Calculated properties

| formula | symmetry | system | functional | remark | result |
|---|---|---|---|---|---|
| bcc iron | Im3̄m | substitutional Zn | DFT (PBEsol) | the same calculation in RPBE missed its lab check | relaxation volume ΔV_rel 1.4 Å3; rate of change of formation energy with (110) in-plane biaxial tensile strain -24 meV/%; slope of defect formation energy vs. axial tensile strain, uniaxial stress in the [100] direction -6 meV/% |
| monoclinic ZrO2 | P21/c | Ga on Zr's site next to Ge on Zr's site, in its lowest form at each charge | DD-r2SCAN | not checked against measurements | relaxation volume of the defect with charge -3, electron chemical potential at the VBM 11.3 Å3; relaxation volume for q = -3, E_F at the CBM 10.4 Å3; linear strain dependence of the formation energy under in-plane biaxial tension on (001), defect charge -3, Fermi level pinned at the valence band edge -85 meV/%; formation energy change per unit tensile strain under [100] uniaxial stress, q = -3, E_F at the valence band maximum -162 meV/% |
| zinc blende cadmium telluride | F4̄3m | Cd vacancy complexed with Te-site F, most favourable atomic arrangement for each defect charge | HSE06 hybrid DFT | not checked against measurements | relaxation volume of the defect with charge -1, electron chemical potential at the VBM -27.2 Å3; relaxation volume for q = -1, E_F at the CBM -40.9 Å3; minimum dE_f/dε over defect orientations for biaxial tensile strain in the (001) plane, q = -1, E_F at the VBM 33 meV/%; (dE_f/dε_∥)_max over orientations, (001) biaxial strain, tension positive, q = -1, E_F = E_VBM 76 meV/%; dE_f/dε for uniaxial stress ∥ [110] (ε > 0 in tension, q = -1, E_F = E_VBM, min. over orientations) 15 meV/%; upper limit over orientations of the formation energy vs. tensile strain slope, uniaxial stress along [110], charge -1, Fermi energy at the valence band edge 61 meV/% |
| zinc-blende GaSb | F-43m | Be on Ga's site next to a vacancy of Sb, in its lowest form at each charge | DD-r2SCAN | not checked against measurements | relaxation volume of the defect with charge 0 -25.1 Å3; minimum dE_f/dε over defect orientations for biaxial tensile strain in the (001) plane, charge state 0 67 meV/%; upper bound over defect orientations of the formation energy change per unit tensile biaxial strain in the (001) plane, defect charge 0 164 meV/%; dE_f/dε for uniaxial stress ∥ [110] (ε > 0 in tension, q = 0, min. over orientations) 13 meV/%; maximum ∂E_form/∂ε over orientations, uniaxial tension along [110] with lateral relaxation, charge state 0 146 meV/% |